Computed values

In experiments on bulk HgSe (F-43m), the band gap is 0.0 eV (zero-gap material). We ran DFT (r2SCAN) on a (11-20)-oriented wurtzite mercury selenide surface (6.6 Å film) and found that its calculated bandgap energy is 1.33 eV.
When the (110) surface of L10 FePd [P4/mmm] (9.4 Å film) is calculated with BLYP (remark: doubtful: it includes the strain energy of another functional's geometry), the γ_surf is 1.34 J m-2.